## BrGa2ITe2 (Cm, #8), neutral Te on the I site, 36-atom cell
r2SCAN+D3(BJ) results
net spin moment of the cell: 1 μB
largest spin moment on one atom: 0.407 μB

## C3Nb2Ta4 (P31m, #157), neutral N interstitial, 27-atom cell
HSE06 results
density of states within about 0.4 eV of the Fermi level: 0.257 states/eV per atom

## HfTa2Nb2C5 (C2/m), (010) surface, 9.0 Å film
r2SCAN results
mean distance to the nearest neighbour: 2.148 Å
distance between the film's outermost nuclei: 6.826 Å
shortest distance between two atoms: 2.043 Å

## Ni2Si (Pmmn), (010) surface, 3.8 Å film
HSEsol results
theoretical band gap: 0.00 eV
expt.: bulk Ni2Si (Pnma): band gap = 0 eV (metallic, no gap)

## (110) Cl6Cs2MnTl surface (Fm-3m, #225), 11.2 Å film
PBEsol results
mean distance to the nearest neighbour: 2.654 Å
distance between the film's outermost nuclei: 10.41 Å
shortest distance between two atoms: 2.240 Å

## TlCdZrF7 (Cmcm)
MS0 results
theoretical widest gap near the Fermi level: 5.500 eV
theoretical gap between filled and empty levels: 5.500 eV

## C5Nb2Ta2Ti (R3m, #160), vanadium-on-Nb substitution (site 2 of 2), 1 in 8
r2SCAN results
substitution energy: 0.59 eV

## TaPt2SSe5 (P3m1)
HSE06+D3(BJ) results
density of states within about 0.4 eV of the Fermi level: 0.192 states/eV per atom

## HfS2Se2Te2Zr2 (Cm, #8)
TM results
remark: doubtful: it includes the strain energy of another functional's geometry
energy of mixing from HfZr2S2Se4 and HfZr2S2Te4 in the Cm structure: 3.257 meV/atom

## (11-20) As2Ca2Ra surface (P-3m1, #164), 9.7 Å film
PBEsol results
electron affinity: 2.56 eV

## Fe4Ni (R-3m), (0001) surface, 10.0 Å film
r2SCAN results
density of states within about 0.2 eV of the Fermi level: 1.136 states/eV per atom
spin polarisation near the Fermi level: -74.31 %
largest spin moment on one atom: 3.017 μB

## RuB (P-6m2), In substituting for Ru, 1 in 18
PBEsol results
density of states within about 0.4 eV of the Fermi level: 0.324 states/eV per atom